Calculated properties

- amorphous InGaZnO4 generated with a cooling rate of 270 K/ps, In atom (bonded to 6 O; 2.65 Å from the defect) at interstitial H (charge -1; as a hydroxyl; nearest metals Zn at 2.6 Å, In at 2.7 Å, In at 2.7 Å, In at 2.7 Å and In at 2.9 Å): LAK on r2SCAN geometries (remark: such values missed their lab check, which had only other elements; a learned potential made the glass; it may ionize in a larger cell; metals trap two of the electrons, and in HSE06 such forms are almost never as stable as charge +1) quadrupole coupling C_Q of ¹¹⁵In -152 MHz
- Si36O75H6 model of amorphous SiO2 with a 1:6 OH-to-Si ratio, reaction Si-O + H2 → Si-H + H-O of one molecule with one Si-O bond, 3 typical bonds, averaged: PBE0-D3(BJ) on r2SCAN+rVV10 geometries (remark: barely checked against measurements; the glass is a bond-switching model; probably about 0.2 eV too low, to judge by coupled cluster on molecules) transition-state energy (relative to the free gas and the empty glass) 2.58 eV, activation barrier (from the molecule's lowest state beside the bond) 2.37 eV